Relaxed structures from a DFT study of the etch step (*C)2CH2 + H(g) → (*C)CH3 + *C• (H• breaking the C-C back bond; once the site has reacted with 1 H2) on diamond(100)-(2×1), with one H on each dimer atom

They can include metastable forms and reference structures, such as a clean host or a free molecule. Learned potentials proposed many of the starting structures, and made any amorphous part.

A slab (C128H34), relaxed in r2SCAN+rVV10 with the first 64 atoms held:
162
Lattice="10.0616 0 0 0 10.0616 0 0 0 20" pbc="T T F"
H 0 0.053 6
H 2.515 0.054 6
H 5.031 0.055 6
H 7.546 0.054 6
H 0 2.539 6.028
H 2.516 2.54 6.028
H 5.031 2.541 6.029
H 7.546 2.54 6.028
H 0 5.085 6
H 2.516 5.085 6
H 5.031 5.085 6.001
H 7.546 5.085 6
H 0 7.57 6.028
H 2.517 7.57 6.029
H 5.031 7.57 6.028
H 7.544 7.57 6.029
C 0 0.473 7.012
C 2.515 0.473 7.012
C 5.031 0.474 7.012
C 7.546 0.473 7.012
C 0 2.096 7.029
C 2.515 2.097 7.029
C 5.031 2.097 7.03
C 7.546 2.097 7.029
C 0 5.504 7.012
C 2.515 5.504 7.012
C 5.031 5.504 7.012
C 7.546 5.504 7.012
C 0 7.127 7.03
C 2.516 7.127 7.03
C 5.031 7.127 7.029
C 7.546 7.127 7.03
C 1.258 0.11 7.818
C 3.773 0.11 7.818
C 6.288 0.11 7.818
C 8.804 0.11 7.818
C 1.258 2.446 7.843
C 3.773 2.446 7.843
C 6.289 2.446 7.843
C 8.804 2.446 7.843
C 1.258 5.141 7.818
C 3.773 5.141 7.819
C 6.288 5.141 7.819
C 8.804 5.141 7.818
C 1.258 7.477 7.843
C 3.774 7.477 7.843
C 6.288 7.477 7.843
C 8.804 7.477 7.843
C 1.258 3.808 8.638
C 3.773 3.808 8.638
C 6.289 3.808 8.638
C 8.804 3.808 8.638
C 1.258 8.839 8.638
C 3.773 8.839 8.638
C 6.288 8.839 8.638
C 8.804 8.839 8.638
C 1.258 1.258 8.823
C 3.773 1.258 8.823
C 6.288 1.258 8.823
C 8.804 1.258 8.823
C 1.258 6.289 8.823
C 3.773 6.289 8.824
C 6.288 6.289 8.824
C 8.804 6.289 8.823
C 0.005 3.807 9.556
C 2.515 3.809 9.563
C 5.026 3.807 9.557
C 7.546 3.808 9.558
C 2.516 8.838 9.564
C 5.036 8.837 9.57
C 7.546 8.837 9.569
C 10.057 8.836 9.57
C 0.004 1.262 9.668
C 2.516 1.26 9.674
C 5.027 1.262 9.669
C 7.546 1.261 9.67
C 2.515 6.292 9.676
C 5.035 6.294 9.681
C 7.546 6.293 9.68
C 10.057 6.295 9.681
C 0.005 2.555 10.449
C 5.026 2.555 10.449
C 7.546 2.555 10.449
C 2.515 2.555 10.455
C 2.516 7.586 10.459
C 5.047 7.585 10.484
C 7.546 7.584 10.481
C 10.046 7.585 10.484
C 0.006 0.013 10.558
C 2.516 0.007 10.569
C 5.025 0.013 10.558
C 7.546 0.01 10.56
C 0.006 5.032 10.556
C 2.515 5.039 10.569
C 5.025 5.032 10.557
C 7.546 5.034 10.559
C 1.259 2.558 11.305
C 3.772 2.558 11.305
C 6.283 2.557 11.295
C 8.81 2.557 11.295
C 1.254 7.588 11.315
C 3.777 7.588 11.315
C 6.331 7.586 11.371
C 8.762 7.586 11.37
C 1.259 0.008 11.492
C 3.772 0.008 11.492
C 6.267 0.019 11.47
C 8.825 0.019 11.47
C 1.259 5.039 11.492
C 3.772 5.038 11.492
C 6.267 5.025 11.468
C 8.825 5.025 11.467
C 1.259 1.37 12.286
C 3.772 1.37 12.286
C 6.281 1.374 12.272
C 8.811 1.374 12.272
C 1.259 3.706 12.31
C 3.772 3.706 12.31
C 6.281 3.703 12.294
C 8.812 3.703 12.294
C 1.257 6.4 12.293
C 3.774 6.4 12.293
C 6.29 6.35 12.31
C 8.802 6.35 12.309
C 1.257 8.737 12.318
C 3.774 8.737 12.318
C 6.291 8.786 12.334
C 8.802 8.786 12.334
C 0 1.721 13.095
C 2.515 1.721 13.1
C 5.031 1.721 13.095
C 7.546 1.748 13.07
C 0 3.343 13.112
C 2.515 3.343 13.117
C 5.031 3.343 13.112
C 7.546 3.322 13.084
C 5.032 6.743 13.113
C 10.06 6.743 13.113
C 2.515 6.75 13.106
C 2.515 8.375 13.123
C 5.032 8.381 13.13
C 10.06 8.381 13.13
C 7.546 6.216 13.173
C 7.546 8.921 13.199
H 7.546 5.234 13.606
H 7.546 9.903 13.628
H 7.547 6.838 14.049
H 2.515 1.279 14.102
H 5.037 1.278 14.097
H 10.055 1.278 14.097
H 7.546 1.397 14.103
H 7.546 3.662 14.122
H 2.515 3.764 14.128
H 5.038 3.766 14.122
H 10.054 3.765 14.122
H 0.021 6.313 14.119
H 2.515 6.31 14.108
H 5.01 6.313 14.119
H 7.546 8.302 14.077
H 0.02 8.79 14.145
H 2.516 8.794 14.135
H 5.01 8.79 14.145

A slab (C128H34), relaxed in r2SCAN+rVV10 with the first 64 atoms held:
162
Lattice="10.0616 0 0 0 10.0616 0 0 0 22.5" pbc="T T F"
H 0 0.053 6
H 2.515 0.054 6
H 5.031 0.055 6
H 7.546 0.054 6
H 0 2.539 6.028
H 2.516 2.54 6.028
H 5.031 2.541 6.029
H 7.546 2.54 6.028
H 0 5.085 6
H 2.516 5.085 6
H 5.031 5.085 6.001
H 7.546 5.085 6
H 0 7.57 6.028
H 2.517 7.57 6.029
H 5.031 7.57 6.028
H 7.544 7.57 6.029
C 0 0.473 7.012
C 2.515 0.473 7.012
C 5.031 0.474 7.012
C 7.546 0.473 7.012
C 0 2.096 7.029
C 2.515 2.097 7.029
C 5.031 2.097 7.03
C 7.546 2.097 7.029
C 0 5.504 7.012
C 2.515 5.504 7.012
C 5.031 5.504 7.012
C 7.546 5.504 7.012
C 0 7.127 7.03
C 2.516 7.127 7.03
C 5.031 7.127 7.029
C 7.546 7.127 7.03
C 1.258 0.11 7.818
C 3.773 0.11 7.818
C 6.288 0.11 7.818
C 8.804 0.11 7.818
C 1.258 2.446 7.843
C 3.773 2.446 7.844
C 6.289 2.446 7.844
C 8.804 2.446 7.843
C 1.258 5.141 7.818
C 3.773 5.141 7.819
C 6.288 5.141 7.819
C 8.804 5.141 7.818
C 1.258 7.477 7.843
C 3.774 7.477 7.843
C 6.288 7.477 7.843
C 8.804 7.477 7.843
C 1.258 3.808 8.638
C 3.773 3.808 8.638
C 6.289 3.808 8.638
C 8.804 3.808 8.638
C 1.258 8.839 8.638
C 3.773 8.839 8.638
C 6.288 8.839 8.638
C 8.804 8.839 8.638
C 1.258 1.258 8.823
C 3.773 1.258 8.823
C 6.288 1.258 8.823
C 8.804 1.258 8.823
C 1.258 6.289 8.823
C 3.773 6.289 8.824
C 6.288 6.289 8.824
C 8.804 6.289 8.823
C 0.005 3.808 9.556
C 2.515 3.809 9.563
C 5.026 3.807 9.557
C 7.546 3.808 9.558
C 2.516 8.838 9.564
C 5.036 8.837 9.57
C 7.546 8.837 9.569
C 10.057 8.836 9.57
C 0.004 1.262 9.669
C 2.516 1.26 9.674
C 5.027 1.262 9.669
C 7.546 1.261 9.67
C 2.515 6.292 9.676
C 5.035 6.294 9.681
C 7.546 6.293 9.68
C 10.057 6.295 9.681
C 0.005 2.555 10.449
C 5.026 2.555 10.449
C 7.546 2.555 10.449
C 2.515 2.555 10.455
C 2.515 7.586 10.459
C 5.047 7.585 10.484
C 7.546 7.584 10.481
C 10.046 7.585 10.484
C 0.006 0.013 10.558
C 2.516 0.007 10.569
C 5.025 0.012 10.558
C 7.546 0.01 10.56
C 0.006 5.032 10.556
C 2.515 5.039 10.569
C 5.025 5.032 10.557
C 7.546 5.034 10.559
C 1.259 2.558 11.305
C 3.772 2.558 11.305
C 6.283 2.557 11.295
C 8.81 2.557 11.295
C 1.254 7.588 11.316
C 3.777 7.588 11.315
C 6.331 7.586 11.371
C 8.762 7.586 11.37
C 1.259 0.008 11.492
C 3.772 0.008 11.492
C 6.267 0.019 11.47
C 8.825 0.019 11.47
C 1.259 5.039 11.492
C 3.772 5.038 11.492
C 6.267 5.025 11.468
C 8.825 5.025 11.467
C 1.259 1.37 12.286
C 3.772 1.37 12.286
C 6.281 1.374 12.272
C 8.811 1.374 12.272
C 1.259 3.706 12.31
C 3.772 3.706 12.31
C 6.281 3.703 12.294
C 8.812 3.703 12.294
C 1.257 6.401 12.293
C 3.774 6.4 12.293
C 6.291 6.35 12.31
C 8.802 6.35 12.31
C 1.257 8.737 12.318
C 3.774 8.737 12.318
C 6.291 8.786 12.335
C 8.802 8.786 12.335
C 0 1.721 13.095
C 2.515 1.721 13.1
C 5.031 1.722 13.095
C 7.546 1.748 13.07
C 0 3.343 13.112
C 2.515 3.343 13.117
C 5.031 3.343 13.112
C 7.546 3.322 13.084
C 5.032 6.743 13.113
C 10.06 6.743 13.113
C 2.516 6.751 13.106
C 2.515 8.375 13.123
C 5.032 8.381 13.13
C 10.06 8.381 13.13
C 7.546 6.216 13.173
C 7.546 8.921 13.199
H 7.546 5.234 13.606
H 7.546 9.904 13.627
H 7.547 6.838 14.049
H 2.516 1.278 14.102
H 5.037 1.278 14.097
H 10.054 1.278 14.097
H 7.546 1.397 14.103
H 7.546 3.662 14.122
H 2.515 3.764 14.128
H 5.038 3.766 14.122
H 10.053 3.765 14.122
H 0.021 6.312 14.119
H 2.515 6.31 14.108
H 5.01 6.313 14.12
H 7.546 8.303 14.078
H 0.019 8.79 14.145
H 2.516 8.794 14.135
H 5.01 8.79 14.146

A slab (C128H35, net moment 1 μB), relaxed in r2SCAN+rVV10 with the first 64 atoms held:
163
Lattice="10.0616 0 0 0 10.0616 0 0 0 22.5" pbc="T T F"
H 0 0.053 6
H 2.515 0.054 6
H 5.031 0.055 6
H 7.546 0.054 6
H 0 2.539 6.028
H 2.516 2.54 6.028
H 5.031 2.541 6.029
H 7.546 2.54 6.028
H 0 5.085 6
H 2.516 5.085 6
H 5.031 5.085 6.001
H 7.546 5.085 6
H 0 7.57 6.028
H 2.517 7.57 6.029
H 5.031 7.57 6.028
H 7.544 7.57 6.029
C 0 0.473 7.012
C 2.515 0.473 7.012
C 5.031 0.474 7.012
C 7.546 0.473 7.012
C 0 2.096 7.029
C 2.515 2.097 7.029
C 5.031 2.097 7.03
C 7.546 2.097 7.029
C 0 5.504 7.012
C 2.515 5.504 7.012
C 5.031 5.504 7.012
C 7.546 5.504 7.012
C 0 7.127 7.03
C 2.516 7.127 7.03
C 5.031 7.127 7.029
C 7.546 7.127 7.03
C 1.258 0.11 7.818
C 3.773 0.11 7.818
C 6.288 0.11 7.818
C 8.804 0.11 7.818
C 1.258 2.446 7.843
C 3.773 2.446 7.844
C 6.289 2.446 7.844
C 8.804 2.446 7.843
C 1.258 5.141 7.818
C 3.773 5.141 7.819
C 6.288 5.141 7.819
C 8.804 5.141 7.818
C 1.258 7.477 7.843
C 3.774 7.477 7.843
C 6.288 7.477 7.843
C 8.804 7.477 7.843
C 1.258 3.808 8.638
C 3.773 3.808 8.638
C 6.289 3.808 8.638
C 8.804 3.808 8.638
C 1.258 8.839 8.638
C 3.773 8.839 8.638
C 6.288 8.839 8.638
C 8.804 8.839 8.638
C 1.258 1.258 8.823
C 3.773 1.258 8.823
C 6.288 1.258 8.823
C 8.804 1.258 8.823
C 1.258 6.289 8.823
C 3.773 6.289 8.824
C 6.288 6.289 8.824
C 8.804 6.289 8.823
C 0.005 3.808 9.556
C 2.515 3.809 9.563
C 5.026 3.807 9.557
C 7.546 3.808 9.558
C 2.516 8.838 9.564
C 5.036 8.836 9.57
C 7.546 8.837 9.569
C 10.057 8.836 9.57
C 0.004 1.262 9.668
C 2.515 1.26 9.674
C 5.027 1.262 9.669
C 7.546 1.261 9.67
C 2.515 6.292 9.676
C 5.035 6.294 9.681
C 7.546 6.293 9.68
C 10.057 6.295 9.681
C 0.005 2.555 10.449
C 5.026 2.555 10.449
C 7.546 2.555 10.449
C 2.516 2.555 10.455
C 2.516 7.586 10.459
C 5.046 7.585 10.484
C 7.546 7.584 10.481
C 10.046 7.585 10.484
C 0.006 0.013 10.558
C 2.516 0.007 10.569
C 5.025 0.012 10.558
C 7.546 0.01 10.56
C 0.006 5.032 10.556
C 2.515 5.039 10.569
C 5.025 5.032 10.557
C 7.546 5.034 10.559
C 1.259 2.558 11.305
C 3.772 2.558 11.305
C 6.283 2.557 11.295
C 8.81 2.558 11.294
C 1.254 7.588 11.315
C 3.777 7.588 11.316
C 6.331 7.586 11.371
C 8.762 7.586 11.37
C 1.259 0.008 11.492
C 3.772 0.008 11.493
C 6.268 0.019 11.47
C 8.825 0.019 11.469
C 1.259 5.039 11.492
C 3.772 5.038 11.492
C 6.267 5.025 11.468
C 8.825 5.026 11.467
C 1.259 1.37 12.286
C 3.772 1.37 12.286
C 6.281 1.373 12.272
C 8.812 1.373 12.271
C 1.259 3.706 12.31
C 3.772 3.706 12.31
C 6.281 3.703 12.294
C 8.812 3.703 12.294
C 1.257 6.401 12.294
C 3.774 6.4 12.294
C 6.29 6.35 12.31
C 8.802 6.35 12.31
C 1.257 8.738 12.318
C 3.774 8.737 12.318
C 6.29 8.786 12.335
C 8.802 8.787 12.334
C 0 1.722 13.092
C 2.515 1.721 13.101
C 5.031 1.721 13.096
C 7.547 1.747 13.069
C 0 3.343 13.112
C 2.515 3.343 13.118
C 5.031 3.343 13.112
C 7.547 3.322 13.085
C 5.032 6.743 13.113
C 10.06 6.743 13.113
C 2.515 6.751 13.106
C 2.515 8.375 13.123
C 5.032 8.381 13.13
C 10.06 8.381 13.129
C 7.546 6.217 13.173
C 7.546 8.921 13.198
H 7.546 5.235 13.607
H 7.546 9.905 13.625
H 7.547 6.839 14.049
H 2.515 1.279 14.102
H 5.037 1.278 14.097
H 10.051 1.277 14.096
H 7.551 1.396 14.103
H 7.547 3.66 14.123
H 2.515 3.763 14.129
H 5.038 3.765 14.123
H 10.054 3.763 14.123
H 0.021 6.315 14.12
H 2.515 6.311 14.109
H 5.01 6.313 14.12
H 7.548 8.305 14.079
H 0.018 8.793 14.145
H 2.515 8.793 14.135
H 5.011 8.79 14.146
H 9.103 0.253 15.625

A slab (C128H35, net moment 1 μB), relaxed in r2SCAN+rVV10 with the first 64 atoms held:
163
Lattice="10.0616 0 0 0 10.0616 0 0 0 22.5" pbc="T T F"
H 0 0.053 6
H 2.515 0.054 6
H 5.031 0.055 6
H 7.546 0.054 6
H 0 2.539 6.028
H 2.516 2.54 6.028
H 5.031 2.541 6.029
H 7.546 2.54 6.028
H 0 5.085 6
H 2.516 5.085 6
H 5.031 5.085 6.001
H 7.546 5.085 6
H 0 7.57 6.028
H 2.517 7.57 6.029
H 5.031 7.57 6.028
H 7.544 7.57 6.029
C 0 0.473 7.012
C 2.515 0.473 7.012
C 5.031 0.474 7.012
C 7.546 0.473 7.012
C 0 2.096 7.029
C 2.515 2.097 7.029
C 5.031 2.097 7.03
C 7.546 2.097 7.029
C 0 5.504 7.012
C 2.515 5.504 7.012
C 5.031 5.504 7.012
C 7.546 5.504 7.012
C 0 7.127 7.03
C 2.516 7.127 7.03
C 5.031 7.127 7.029
C 7.546 7.127 7.03
C 1.258 0.11 7.818
C 3.773 0.11 7.818
C 6.288 0.11 7.818
C 8.804 0.11 7.818
C 1.258 2.446 7.843
C 3.773 2.446 7.844
C 6.289 2.446 7.844
C 8.804 2.446 7.843
C 1.258 5.141 7.818
C 3.773 5.141 7.819
C 6.288 5.141 7.819
C 8.804 5.141 7.818
C 1.258 7.477 7.843
C 3.774 7.477 7.843
C 6.288 7.477 7.843
C 8.804 7.477 7.843
C 1.258 3.808 8.638
C 3.773 3.808 8.638
C 6.289 3.808 8.638
C 8.804 3.808 8.638
C 1.258 8.839 8.638
C 3.773 8.839 8.638
C 6.288 8.839 8.638
C 8.804 8.839 8.638
C 1.258 1.258 8.823
C 3.773 1.258 8.823
C 6.288 1.258 8.823
C 8.804 1.258 8.823
C 1.258 6.289 8.823
C 3.773 6.289 8.824
C 6.288 6.289 8.824
C 8.804 6.289 8.823
C 0.004 3.805 9.555
C 2.515 3.807 9.56
C 5.028 3.81 9.559
C 7.545 3.809 9.56
C 2.514 8.838 9.559
C 5.039 8.84 9.578
C 7.541 8.84 9.577
C 10.059 8.835 9.562
C 0.004 1.263 9.665
C 2.514 1.261 9.672
C 5.028 1.262 9.674
C 7.543 1.259 9.678
C 0 6.286 9.669
C 2.514 6.288 9.668
C 5.042 6.3 9.69
C 7.541 6.297 9.685
C 0.003 2.554 10.448
C 2.513 7.579 10.443
C 0.008 0.017 10.548
C 2.515 2.555 10.453
C 5.028 2.558 10.452
C 7.545 2.556 10.453
C 5.052 7.598 10.501
C 7.544 7.595 10.492
C 10.06 7.57 10.453
C 2.512 0.01 10.562
C 5.024 0.013 10.572
C 7.538 0.005 10.58
C 0.006 5.027 10.55
C 2.514 5.035 10.561
C 5.029 5.038 10.563
C 7.545 5.037 10.562
C 1.258 2.556 11.303
C 3.77 2.558 11.304
C 6.284 2.566 11.302
C 8.809 2.555 11.297
C 1.254 7.579 11.297
C 3.761 7.58 11.298
C 8.783 7.576 11.336
C 6.347 7.612 11.43
C 1.256 0.007 11.486
C 3.759 0.007 11.487
C 6.261 0.03 11.516
C 8.817 0.011 11.477
C 1.258 5.033 11.483
C 3.767 5.036 11.485
C 6.274 5.038 11.481
C 8.825 5.024 11.464
C 8.944 8.757 12.203
C 1.257 1.369 12.285
C 3.768 1.373 12.288
C 6.281 1.39 12.285
C 8.809 1.372 12.279
C 1.257 3.705 12.306
C 3.769 3.709 12.306
C 6.284 3.715 12.301
C 8.812 3.705 12.294
C 8.811 6.348 12.286
C 1.255 6.392 12.277
C 3.76 6.39 12.279
C 6.296 6.37 12.331
C 1.259 8.728 12.3
C 3.722 8.723 12.286
C 6.218 8.835 12.458
C 0 1.722 13.096
C 2.513 1.723 13.1
C 5.024 1.739 13.1
C 7.552 1.75 13.082
C 0 3.344 13.11
C 2.513 3.346 13.114
C 7.55 3.338 13.092
C 5.027 3.356 13.112
C 0.002 6.735 13.093
C 2.504 6.742 13.091
C 5.002 6.741 13.109
C -0.001 8.363 13.105
C 2.491 8.366 13.101
C 4.911 8.365 13.114
C 7.576 6.332 13.173
H 7.589 5.455 13.812
H 7.65 7.164 13.848
C 6.948 9.13 13.825
H 7.997 9.381 13.847
H 2.512 1.283 14.103
H 5.015 1.312 14.108
H 10.058 1.282 14.1
H 7.572 1.374 14.1
H 7.555 3.705 14.12
H 2.512 3.767 14.125
H 5.027 3.779 14.121
H 10.057 3.767 14.12
H 0.019 6.305 14.1
H 2.502 6.304 14.095
H 4.967 6.316 14.118
H 4.788 8.747 14.128
H 0.003 8.796 14.113
H 2.502 8.794 14.109
H 6.395 9.974 14.227
H 6.769 8.338 14.545

A slab (C128H35, net moment 1 μB), relaxed in r2SCAN+rVV10 with the first 64 atoms held:
163
Lattice="10.0616 0 0 0 10.0616 0 0 0 22.5" pbc="T T F"
H 0 0.053 6
H 2.515 0.054 6
H 5.031 0.055 6
H 7.546 0.054 6
H 0 2.539 6.028
H 2.516 2.54 6.028
H 5.031 2.541 6.029
H 7.546 2.54 6.028
H 0 5.085 6
H 2.516 5.085 6
H 5.031 5.085 6.001
H 7.546 5.085 6
H 0 7.57 6.028
H 2.517 7.57 6.029
H 5.031 7.57 6.028
H 7.544 7.57 6.029
C 0 0.473 7.012
C 2.515 0.473 7.012
C 5.031 0.474 7.012
C 7.546 0.473 7.012
C 0 2.096 7.029
C 2.515 2.097 7.029
C 5.031 2.097 7.03
C 7.546 2.097 7.029
C 0 5.504 7.012
C 2.515 5.504 7.012
C 5.031 5.504 7.012
C 7.546 5.504 7.012
C 0 7.127 7.03
C 2.516 7.127 7.03
C 5.031 7.127 7.029
C 7.546 7.127 7.03
C 1.258 0.11 7.818
C 3.773 0.11 7.818
C 6.288 0.11 7.818
C 8.804 0.11 7.818
C 1.258 2.446 7.843
C 3.773 2.446 7.844
C 6.289 2.446 7.844
C 8.804 2.446 7.843
C 1.258 5.141 7.818
C 3.773 5.141 7.819
C 6.288 5.141 7.819
C 8.804 5.141 7.818
C 1.258 7.477 7.843
C 3.774 7.477 7.843
C 6.288 7.477 7.843
C 8.804 7.477 7.843
C 1.258 3.808 8.638
C 3.773 3.808 8.638
C 6.289 3.808 8.638
C 8.804 3.808 8.638
C 1.258 8.839 8.638
C 3.773 8.839 8.638
C 6.288 8.839 8.638
C 8.804 8.839 8.638
C 1.258 1.258 8.823
C 3.773 1.258 8.823
C 6.288 1.258 8.823
C 8.804 1.258 8.823
C 1.258 6.289 8.823
C 3.773 6.289 8.824
C 6.288 6.289 8.824
C 8.804 6.289 8.823
C 0.004 3.805 9.555
C 2.515 3.807 9.56
C 5.028 3.81 9.559
C 7.545 3.809 9.56
C 2.514 8.838 9.559
C 5.039 8.84 9.578
C 7.541 8.84 9.577
C 10.059 8.835 9.562
C 0.004 1.263 9.665
C 2.514 1.261 9.672
C 5.028 1.262 9.674
C 7.543 1.259 9.678
C 0 6.286 9.669
C 2.514 6.287 9.668
C 5.042 6.3 9.69
C 7.541 6.297 9.685
C 0.003 2.554 10.448
C 2.513 7.579 10.443
C 0.008 0.017 10.548
C 2.515 2.555 10.453
C 5.028 2.558 10.452
C 7.545 2.556 10.453
C 5.052 7.598 10.501
C 7.544 7.595 10.492
C 10.06 7.57 10.453
C 2.512 0.01 10.562
C 5.024 0.013 10.572
C 7.538 0.005 10.58
C 0.006 5.027 10.55
C 2.514 5.035 10.561
C 5.029 5.038 10.563
C 7.545 5.037 10.562
C 1.258 2.556 11.303
C 3.77 2.558 11.304
C 6.284 2.566 11.302
C 8.809 2.555 11.297
C 1.254 7.579 11.297
C 3.761 7.58 11.298
C 8.782 7.576 11.336
C 6.347 7.612 11.43
C 1.256 0.007 11.486
C 3.759 0.007 11.487
C 6.261 0.03 11.516
C 8.817 0.011 11.477
C 1.258 5.033 11.483
C 3.767 5.036 11.485
C 6.274 5.038 11.481
C 8.825 5.024 11.464
C 8.944 8.757 12.203
C 1.257 1.369 12.285
C 3.768 1.373 12.288
C 6.281 1.39 12.285
C 8.809 1.372 12.279
C 1.257 3.705 12.306
C 3.769 3.709 12.306
C 6.284 3.715 12.301
C 8.812 3.705 12.294
C 8.811 6.348 12.286
C 1.255 6.392 12.277
C 3.76 6.39 12.279
C 6.296 6.37 12.331
C 1.259 8.728 12.299
C 3.722 8.723 12.286
C 6.218 8.835 12.459
C 0 1.722 13.096
C 2.513 1.723 13.1
C 5.024 1.739 13.1
C 7.552 1.75 13.082
C 0 3.344 13.11
C 2.513 3.346 13.114
C 7.55 3.338 13.092
C 5.027 3.355 13.112
C 0.002 6.735 13.093
C 2.504 6.742 13.091
C 5.002 6.741 13.109
C -0.001 8.363 13.105
C 2.491 8.366 13.101
C 4.911 8.366 13.114
C 7.576 6.333 13.173
H 7.589 5.456 13.813
H 7.651 7.165 13.847
C 6.948 9.128 13.826
H 7.999 9.372 13.85
H 2.512 1.283 14.103
H 5.015 1.312 14.108
H 10.059 1.282 14.1
H 7.572 1.373 14.1
H 7.555 3.705 14.12
H 2.512 3.767 14.125
H 5.027 3.779 14.121
H 10.057 3.767 14.12
H 0.019 6.306 14.1
H 2.502 6.305 14.095
H 4.967 6.316 14.118
H 4.788 8.748 14.127
H 0.003 8.796 14.113
H 2.502 8.794 14.109
H 6.4 9.976 14.225
H 6.761 8.339 14.547

A slab (C128H35, net moment 1 μB), relaxed in r2SCAN+rVV10 with the first 64 atoms held:
163
Lattice="10.0616 0 0 0 10.0616 0 0 0 22.5" pbc="T T F"
H 0 0.053 6
H 2.515 0.054 6
H 5.031 0.055 6
H 7.546 0.054 6
H 0 2.539 6.028
H 2.516 2.54 6.028
H 5.031 2.541 6.029
H 7.546 2.54 6.028
H 0 5.085 6
H 2.516 5.085 6
H 5.031 5.085 6.001
H 7.546 5.085 6
H 0 7.57 6.028
H 2.517 7.57 6.029
H 5.031 7.57 6.028
H 7.544 7.57 6.029
C 0 0.473 7.012
C 2.515 0.473 7.012
C 5.031 0.474 7.012
C 7.546 0.473 7.012
C 0 2.096 7.029
C 2.515 2.097 7.029
C 5.031 2.097 7.03
C 7.546 2.097 7.029
C 0 5.504 7.012
C 2.515 5.504 7.012
C 5.031 5.504 7.012
C 7.546 5.504 7.012
C 0 7.127 7.03
C 2.516 7.127 7.03
C 5.031 7.127 7.029
C 7.546 7.127 7.03
C 1.258 0.11 7.818
C 3.773 0.11 7.818
C 6.288 0.11 7.818
C 8.804 0.11 7.818
C 1.258 2.446 7.843
C 3.773 2.446 7.844
C 6.289 2.446 7.844
C 8.804 2.446 7.843
C 1.258 5.141 7.818
C 3.773 5.141 7.819
C 6.288 5.141 7.819
C 8.804 5.141 7.818
C 1.258 7.477 7.843
C 3.774 7.477 7.843
C 6.288 7.477 7.843
C 8.804 7.477 7.843
C 1.258 3.808 8.638
C 3.773 3.808 8.638
C 6.289 3.808 8.638
C 8.804 3.808 8.638
C 1.258 8.839 8.638
C 3.773 8.839 8.638
C 6.288 8.839 8.638
C 8.804 8.839 8.638
C 1.258 1.258 8.823
C 3.773 1.258 8.823
C 6.288 1.258 8.823
C 8.804 1.258 8.823
C 1.258 6.289 8.823
C 3.773 6.289 8.824
C 6.288 6.289 8.824
C 8.804 6.289 8.823
C 0.004 3.805 9.555
C 2.515 3.807 9.56
C 5.028 3.81 9.559
C 7.545 3.809 9.56
C 2.514 8.838 9.559
C 5.039 8.84 9.578
C 7.541 8.84 9.577
C 10.059 8.835 9.562
C 0.004 1.263 9.665
C 2.514 1.261 9.672
C 5.028 1.262 9.674
C 7.543 1.259 9.678
C 0 6.286 9.669
C 2.514 6.288 9.668
C 5.042 6.3 9.69
C 7.541 6.297 9.685
C 0.003 2.554 10.448
C 2.513 7.579 10.443
C 0.008 0.017 10.548
C 2.515 2.555 10.453
C 5.028 2.558 10.452
C 7.545 2.556 10.453
C 5.052 7.598 10.501
C 7.544 7.595 10.492
C 10.06 7.57 10.453
C 2.512 0.01 10.562
C 5.024 0.013 10.572
C 7.538 0.005 10.58
C 0.006 5.027 10.55
C 2.514 5.035 10.561
C 5.029 5.038 10.563
C 7.545 5.037 10.562
C 1.258 2.556 11.303
C 3.77 2.558 11.304
C 6.284 2.566 11.302
C 8.809 2.555 11.297
C 1.254 7.579 11.297
C 3.761 7.58 11.298
C 8.783 7.576 11.336
C 6.347 7.612 11.43
C 1.256 0.007 11.486
C 3.759 0.007 11.487
C 6.261 0.03 11.516
C 8.817 0.011 11.477
C 1.258 5.033 11.483
C 3.767 5.036 11.485
C 6.274 5.038 11.481
C 8.825 5.024 11.464
C 8.944 8.757 12.203
C 1.257 1.369 12.285
C 3.768 1.373 12.288
C 6.281 1.39 12.285
C 8.809 1.372 12.279
C 1.257 3.705 12.306
C 3.769 3.709 12.306
C 6.284 3.715 12.301
C 8.812 3.705 12.294
C 8.811 6.348 12.286
C 1.255 6.392 12.277
C 3.76 6.39 12.279
C 6.296 6.37 12.331
C 1.259 8.728 12.3
C 3.722 8.723 12.286
C 6.218 8.835 12.458
C 0 1.722 13.096
C 2.513 1.723 13.1
C 5.024 1.739 13.1
C 7.552 1.75 13.082
C 0 3.344 13.11
C 2.513 3.346 13.114
C 7.55 3.338 13.092
C 5.027 3.356 13.112
C 0.002 6.735 13.093
C 2.504 6.742 13.091
C 5.002 6.741 13.109
C 0 8.363 13.105
C 2.491 8.366 13.101
C 4.911 8.365 13.114
C 7.576 6.332 13.173
H 7.589 5.454 13.811
H 7.65 7.163 13.848
C 6.948 9.13 13.824
H 7.997 9.382 13.846
H 2.512 1.283 14.103
H 5.015 1.312 14.108
H 10.058 1.282 14.1
H 7.572 1.374 14.1
H 7.555 3.705 14.12
H 2.512 3.767 14.124
H 5.027 3.78 14.121
H 10.057 3.767 14.12
H 0.019 6.305 14.1
H 2.502 6.304 14.095
H 4.967 6.316 14.118
H 4.788 8.747 14.128
H 0.003 8.796 14.113
H 2.502 8.794 14.109
H 6.395 9.973 14.228
H 6.77 8.338 14.545
